Calculated properties

Q: What does G0W0@ωB97X-D3(BJ)//ωB97X-D3(BJ) give for gaseous SiH2(CO) (name: carbonyldihydridosilicon) (remark: not checked against measurements)?
A: The binding energy of occupied level 6 counted down from the HOMO, degenerate levels counted once is 20.5 eV and the binding energy of occupied level 7 counted down from the HOMO, degenerate levels counted once is 36.1 eV.

Task: estimate the G0W0@ωB97X-D3(BJ)//ωB97X-D3(BJ) result for gaseous GeH2(AsH3) (name: (arsine)dihydridogermanium) (remark: not checked against measurements).
Answer: binding energy of occupied level 6 counted down from the HOMO, degenerate levels counted once 21.9 eV